Simulation summary

1. amorphous InGaZnO4 (cooled at 270 K/ps), O atom (bonded to 1 In and 3 Zn; 3.70 Å from the defect) at an O vacancy holding one H (charge -1; as H on metal; the missing O was bonded to 2 In and 1 Ga; nearest metals Zn at 1.7 Å, In at 2.0 Å, In at 2.5 Å, Zn at 3.0 Å and Ga at 3.5 Å): HSE06 on r²SCAN geometries (remark: such values missed their lab check; a learned potential made the glass; it may ionize in a larger cell; metals trap two of the electrons, and in HSE06 such forms are almost never as stable as charge +1) ¹⁷O C_Q 2.61 MHz
2. ZrO2 + 6.25 at.% Ge (cation basis), orthorhombic Pbca, antipolar, σ = 0, single SQS configuration, Zr30Ge2O64: DFT (r2SCAN) (remark: not checked against measurements) shortest lattice parameter of the pseudocubic cell 5.039 Å, pseudocubic lattice parameter bpc, with apc ≤ bpc ≤ cpc 5.082 Å, pseudocubic long-axis length 5.237 Å
3. pristine Cu(111), reaction Ru(EtCp)2 → C14H17Ru* + H* (by C-H scission; Ru(EtCp)2 = bis(ethylcyclopentadienyl)ruthenium) at a full inhibitor layer of butylamine (bound by BuNH2 → C4H10N* + ½ H2; 6.1 per nm²), 1.48 nm² supercell: optB88-vdW//r²SCAN+rVV10 (remark: not checked against measurements; a surface atom is drawn up, over an unknown barrier; an inhibitor lifts off the surface, over an unknown barrier; from a constrained structure, not a true saddle; includes a rearrangement of the surface) apparent activation energy relative to the separated reactants 2.37 eV, activation energy from the adsorbed state 2.92 eV, increase in TS energy caused by the inhibitor, relative to the uninhibited surface, each at its best site 2.20 eV
4. a single Sb adatom on W(110), unreacted with the surface: r²SCAN+rVV10 (remark: this method missed its lab check) E_bind vs. free atom (> 0 if bound) 4.93 eV
5. MoO(OH) adsorbate on the silicon-terminated (112) face of tetragonal-phase MoSi2: optB88-vdW//rev-vdW-DF2 (remark: the same calculation in rev-vdW-DF2 missed its lab check; some starts fell apart, so it may be short-lived) E_form (ref. Mo(s), H2O(g), H2(g)) -1.83 eV
6. Ta(NH)Cl4* → Ta(NH)Cl3* + Cl* on the N-terminated ε-TaN(10-11) surface: RPBE//rev-vdW-DF2 (remark: this method puts whole depositions too far uphill; a bond is so stretched that an adsorbate may be little more than its pieces) reaction energy at infinite separation of the adsorbed species -1.51 eV
7. bare Ir(111), C atom (bonded to H and 2 C, and to Ir of the surface; one of 5 alike) of intact adsorbed aniline, coverage 0.98 per nm²: RPBE ΔSCF on r²SCAN+rVV10 geometries (remark: its lab check passed, but had no case like this) C 1s binding energy (referenced to the Fermi level, calibrated to one measured line) 284.41 eV
8. SiCl2F2* → SiCl2F* + F* on the Si/Ti-terminated C54-TiSi2(131) surface (lattice parameters a < b < c): r²SCAN+rVV10//rev-vdW-DF2 (remark: the same calculation in rev-vdW-DF2 missed its lab check; DFT didn't follow the whole path) intrinsic activation energy of the surface step, from the adsorbed reactant 0.32 eV, transition-state energy relative to the gas-phase reactant -0.46 eV
9. Pca2_1 HfO2:(La,Sc) with 3.12% La and 3.12% Sc on the cation sublattice and 1.56% charge-compensating V_O on the O sublattice, σ = 0, single SQS configuration, Hf30LaScO63: DFT (LDA) (remark: not checked against measurements) polycrystalline bulk modulus in the Hill approximation 224 GPa, shear modulus (Voigt–Reuss–Hill average) 112 GPa
10. amorphous In-Ga oxide (In:Ga = 3:1), In atom (bonded to 6 O at 2.06 to 2.60 Å), defect-free, quenched sample 4: HSE06 on r²SCAN geometries (remark: such values missed their lab check, which had only other elements; a learned potential made the glass) QCC C_Q for In-115 250 MHz
11. gaseous TaBr2⁺, triplet, cation of: tantalum dibromide: ωB97X-D3(BJ) harmonic vibrational wavenumber (mode 1 of 3, in increasing order) 60 cm^-1, harmonic vibrational wavenumber (mode 2 of 3, in increasing order) 310 cm^-1, harmonic vibrational wavenumber (mode 3 of 3, in increasing order) 336 cm^-1
12. the reaction Al(iPr-amd)Cl2* → Al(iPr-amd)Cl* + Cl* on Al/Co-terminated CoAl(110), iPr-amd: N,N'-diisopropylacetamidinate: RPBE//rev-vdW-DF2 transition-state energy relative to the gas-phase reactant 1.10 eV
13. baddeleyite-type hafnia, interstitial B, ground-state configuration along the migration path: DFT-PBEsol (remark: a rival form or path lies close; not checked against measurements) trace of the relaxation volume tensor for q = +3, EF at the VBM 4.0 Å3, relaxation volume for q = +3, EF at the CBM 8.4 Å3
14. Mo(321) with adsorbed CH3C(C)O: rev-vdW-DF2 net Bader charge of the adsorbate -1.47 e, work-function difference between the surface with and without the adsorbate, one adsorbate per 1.11 nm² -0.15 eV, highest unscaled harmonic adsorbate frequency ω_max 3028 cm^-1
15. gas-phase reaction Se(SiMe3)2 + H2O → Se(SiMe3)(OH) + SiHMe3: CCSD(T)//PBE0-D3(BJ) (remark: not checked against measurements; the barrier from the reactants' complex may be much higher) one-step activation enthalpy at 298 K relative to the separated reactants 401.8 kJ mol⁻¹
16. amorphous In-Ga-Zn oxide (In:Ga:Zn = 2:2:1), In atom (bonded to 6 O at 2.09 to 2.43 Å), defect-free, quenched sample 1: r²SCAN with semicore states (remark: such values missed their lab check, which had only other elements; a learned potential made the glass; the sign means little, as η is near 1) QCC C_Q for In-115 -180 MHz